[DFT (PBEsol)] orthorhombic ordered TiGe0.5Si1.5 (space group Aem2, no. 39): formation enthalpy = -0.42 eV/atom